Crystal; Symmetry; Method; Formation energy [eV per atom]
triclinic CuIn2SbF14; P-1, #2; HSE06+D3; -2.23
Sc3Hf2N5; C2/m; r2SCAN meta-GGA; -2.15
hexagonal Li3CuAl2O4F2; P63/mmc, #194; r2SCAN meta-GGA; -2.82
Rb2CdO2; I4/mmm; r2SCAN meta-GGA; -1.20